DFT results

V_O + NH complex near the a-HfO2/a-In2O3 interface, depth in a-HfO2 = 1.0 Å, relative to interface 1 / TASK (remark: one site in one model; the passivant doesn't stay bonded at the defect; the same calculation in HSE06 missed its lab check) / (+1/0) charge transition level above the a-In2O3 VBM 0.58 eV